Simulation summary

* monoclinic ordered AsSbSe0.5S0.5Te2 (P2/m): HSE06+D3(BJ) bulk modulus 46 GPa
* cubic CoPt3Si8 (Pm-3m): SOGGA bulk modulus 184 GPa